The band of the O-H stretch of hydrogen-bonded OH bonded to Si (one mode per cell) at the reacting site after the step O-H* + O-SiCl3* → (O)2SiCl2* + HCl (earlier: SiCl4 binds at O-H and loses Cl as HCl) on amorphous SiO2 with a surface OH density of 4.1 nm⁻² (simulation cell of 1.5 nm²) was studied in rev-vdW-DF2 (remark: such values missed their lab check in r2SCAN+rVV10; one small patch, and a learned potential made the glass; the product may have lower forms), where its harmonic wavenumber equals 3540 cm-1. Within LC-ωPBE-D3(BJ)/SMD//B3LYP-D4, the aqueous cleavage of the Si-O bond of SiF-O at a corner of the cage Si4O6, whose other corners bear H (a cluster model of SiO2) by F⁻ (associative attack at 1 molar etchant, with 3 more water molecules included explicitly) (remark: this method missed its lab check; the change with temperature is unreliable; rough, as its top isn't a saddle) is found to have a log10 of the Eyring rate per bond in s⁻¹ (80 °C, 1 mol/L of etchant) of 4.8. Al-doped anatase TiO2 with 1 Al on the Ti sublattice and 1 Li at interstitial sites per 16 f.u. (most favorable arrangement found, C2 symmetry, no external stress) was studied in DD-PBE0 on r²SCAN+rVV10 geometries (remark: not checked against measurements), where its calculated band gap equals 3.56 eV. the gas-phase dissociation SeCl(SMe) → Se(SMe) + Cl was studied in CCSD(T)//ωB97X-D3(BJ) (remark: not checked against measurements), where its bond dissociation energy at 0 K equals 2.33 eV. Pivalic acid adsorbed on clean (100) surface of TiN (supercell area of 1.16 nm²) was studied in rev-vdW-DF2//r²SCAN+rVV10 (remark: not checked against measurements), where its molecular adsorption energy (negative if bound) equals -1.13 eV. Within RPBE, diffusion of the Si self-interstitial along the (101) twin boundary in MnP-type NiSi (remark: not checked against measurements) is found to have a migration barrier (along [-101]) of 0.19 eV. Within RPBE//r²SCAN+rVV10, the reaction Ga(acac)* + F* + Hacac(g) → Ga(acac)2* + HF(g) at a top Ga atom (originally bonded to 5 F) on GaF3(01-12) at its fivefold site (2.01 nm² cell) (remark: not checked against measurements; a state may be metastable) is found to have a reaction energy of the ligand's uptake of 1.90 eV. TiCl4 adsorbed on bare cubic TaN(100), distorted (coverage 0.65 per nm², intact) was studied in r²SCAN+rVV10 (remark: the thin slab distorts; the surface is metastable, as it has a lower form), where its deformation energy of the surface equals 1.32 eV, its deformation energy of the adsorbate equals 3.53 eV, its interaction energy of the deformed adsorbate and surface equals -10.16 eV, its nonlocal dispersion term of the adsorption energy equals -0.76 eV, its zero-point energy change on adsorption equals 0.04 eV and its highest harmonic wavenumber of the adsorbate equals 341 cm-1. Within HISS + transition-state theory with a kT/h prefactor, a Si dangling bond (backed by three O) near the interface of SiO2 on Si(001) (model 2) (2.6 Å into the amorphous SiO2 from interface 1, total charge +1, reaction: Si-H + H on an anion → bare Si + H2) (remark: one path at one site in one model; the same calculation in HSE06 missed its lab check) is found to have a log10 of the zero-point-corrected reverse rate per second (at 125 °C) of 7.9 and a log10 of the zero-point-corrected reverse rate per second (at 400 °C) of 10.2. An O atom (bonded to 3 Hf at 2.07 to 2.16 Å; 2.0 Å from the defect's centre; 3.6 Å into the monoclinic HfO2(010) from the electrode's outer plane) at an O vacancy (2.0 Å into the monoclinic HfO2(010) from the electrode's outer plane) in a stack of monoclinic HfO2(010) between TiN(001) electrodes was studied in PBEsol ΔSCF on r²SCAN geometries (remark: atoms' shifts narrowly missed their lab check; one small model of the interface; the stack has a lower, rebuilt form; the shift's zero is unsure by a few tenths of an eV), where its core-level O 1s binding-energy shift (relative to the mean line 3 to 5.5 Å from the metal in the monoclinic HfO2(010) without the defect) equals -0.25 eV, its initial-state part of the O 1s shift (relative to the mean line 3 to 5.5 Å from the metal in the monoclinic HfO2(010) without the defect) equals -0.01 eV and its final-state (screening) part of the O 1s shift (relative to the mean line 3 to 5.5 Å from the metal in the monoclinic HfO2(010) without the defect) equals -0.24 eV. Within RPBE ΔSCF on r²SCAN+rVV10 geometries, a C atom (bonded to H and 2 C; one of 5 alike) of intact adsorbed PhSH on O-precovered Ru(0001) (0.25 ML, hcp sites, 2×2) (coverage 0.99 × 10¹⁴ cm⁻²) (remark: not checked against measurements; at best metastable, as a reacted form is lower) is found to have a core-level C 1s binding-energy shift (relative to C bonded to H and 2 C in gaseous PhSH, 1.39 and 1.39 Å from its heavy neighbours, after adding the adsorbate-free surface's work function) of -0.89 eV. Within PBEsol + Boltzmann transport with a constant relaxation time, strontium nickel germanide (SrNi2Ge2) in I4/mmm, #139 (r²SCAN geometry) (remark: the same calculation in r2SCAN missed its lab check on Hall coefficients for a constant mean free path) is found to have an ordinary weak-field Hall coefficient at 295 K (negative if electron-like) (field along a) of 1.61 ×10⁻¹⁰ m³/C, an ordinary weak-field Hall coefficient at 295 K (negative if electron-like) (field along c) of 0.372 ×10⁻¹⁰ m³/C and an ordinary weak-field Hall coefficient at 295 K (negative if electron-like) (averaged over directions) of 1.20 ×10⁻¹⁰ m³/C. An O atom (bonded to 1 In, 1 Ga and 1 Zn at 1.83 to 2.06 Å) in a-InGaZnO4 (cooling rate 3 K/ps) (quenched structure 5, no defects) was studied in DFT-r2SCAN (remark: such values missed their lab check; a learned potential made the glass), where its quadrupole coupling C_Q of ¹⁷O equals 5.02 MHz and its field-gradient asymmetry η equals 0.46. Within binary-encounter-Bethe (BEB) theory on Hartree-Fock orbitals with an ωB97M-V threshold, gaseous SiF3(O2CH) (name: trifluoro(formato)silane) (remark: not checked against measurements) is found to have a total electron-impact ionization cross section at 100 eV of 8.70 Å², a total electron-impact ionization cross section at 200 eV of 7.99 Å², a total electron-impact ionization cross section at 500 eV of 5.26 Å² and a total electron-impact ionization cross section at 1000 eV of 3.34 Å². Cu on Ti's site in anatase TiO2 in I41/amd (charge -1, spin 1, about D2d symmetry, nucleus: Cu with 6 O at 1.96 to 1.99 Å, part of the defect and with the most spin) was studied in PBEsol on HSE06 geometries, where its net spin on the atom (in its Voronoi cell) equals 0.913 electrons. Within HSE06//r²SCAN+rVV10, the removal of one surface atom as SiF2(g) on Si(100)-(2×1), with one H on each dimer atom, after adsorbing 3.4 HF per nm² (1.18 nm² cell) (remark: not checked against measurements; a rebuilt layer, which a real surface needn't reach; an upper bound) is found to have a removal energy (at the easiest site found, with any ligands taken from the surface) of 1.89 eV. Within rev-vdW-DF2 on r²SCAN+rVV10 geometries, one N2 molecule in hydrogenated amorphous silicon, with 10% H (modelled as H12Si108) (at one cell's lowest site, centred 2.35 Å from the nearest atom of the undisturbed glass, closest contact N to H 2.35 Å) (remark: not checked against measurements; a learned potential made the glass; for the intact gas, which may also react with the glass) is found to have a solution energy (from the free gas, negative if bound) of 0.07 eV. Within DFT-PBEsol, Ag_2 cluster on the clean MgO(100) surface (adsorbed without reacting with the surface) (remark: the same calculation in r2SCAN+rVV10 missed its lab check) is found to have an energy of the heaped or upright form less the flat-lying form of -0.20 eV. the transfer of one CH3CH(CH2)CH3 group from adsorbed Al(CH3CH(CH2)CH3)2(acac) to the Al/Sc-terminated Al3Sc(111) surface to leave adsorbed Al(CH3CH(CH2)CH3)(acac) (acac: acetylacetonate) was studied in optB88-vdW//rev-vdW-DF2 (remark: the same calculation in rev-vdW-DF2 missed its lab check), where its activation barrier from the adsorbed reactant equals 1.16 eV and its energy of the transition state relative to the gas-phase reactant equals -0.57 eV. Within DFT-HSE06, O-site C in beta-gallium oxide in C2/m, #12 (lowest formation energy configuration for each q) (remark: the supercell may bias an open shell's anisotropy; not checked against measurements) is found to have a transition level above the valence band top at a hydrostatic volume change of -1.5% (0/-1) of 3.703 eV, a transition level above the valence band top at a hydrostatic volume change of +1.5% (0/-1) of 3.691 eV, a transition level above the valence band top at -2% biaxial strain in the (001) plane (0/-1) of 3.483 eV, a transition level above the valence band top at +2% biaxial strain in the (001) plane (0/-1) of 3.769 eV, a transition level above the valence band top at -1% strain under uniaxial stress along [100] (0/-1) of 3.622 eV and a transition level above the valence band top at +1% strain under uniaxial stress along [100] (0/-1) of 3.767 eV. Within DFT-PBEsol, Gd-doped tetragonal (P42/nmc) Hf0.5Zr0.5O2 with Gd on 6.25% of cation sites and compensating vacancies on 1.56% of O sites (in-plane lattice fixed to the polar phase's (111) plane at +3% biaxial strain, most stable orientation of this phase, one Hf15Zr15Gd2O63 special quasirandom structure) (remark: not checked against measurements; the tetragonal cell is distorted, and is tetragonal only on average) is found to have a mean optical permittivity of 5.23. Within DFT-HSE06, wurtzite GaN with Nd on 4.17% of the cation sites (stress-free, one quasi-random Ga46Nd2N48 cell) (remark: not checked against measurements) is found to have a static permittivity perpendicular to c (at fixed strain) of 9.73 and a static permittivity along c (at fixed strain) of 10.86. the splitting of surface-bound TiI2 into surface-bound TiI and one iodine adatom on the silicon/titanium-terminated (131) face of C54 TiSi2 (a-axis shortest, c-axis longest) was studied in r²SCAN+rVV10//rev-vdW-DF2 (remark: this method puts whole depositions too far uphill), where its reaction energy (each species adsorbed separately) equals 0.69 eV. An O atom (bonded to 2 In and 1 Ga; 3.16 Å from the defect) at an O vacancy (charge 0; the missing O was bonded to 1 In, 1 Ga and 1 Zn; nearest metals Ga at 1.5 Å, In at 1.7 Å, Zn at 2.0 Å, Ga at 3.1 Å and Zn at 3.5 Å) in amorphous In-Ga-Zn oxide (In:Ga:Zn = 2:1:1) was studied in LAK on r²SCAN geometries (remark: such values missed their lab check; a learned potential made the glass), where its quadrupole coupling C_Q of ¹⁷O equals 4.30 MHz.